Al₃BP₃As (Pmm2) by r²SCAN (remark: doubtful) → hole mass (harmonic mean over directions) 0.325 m_e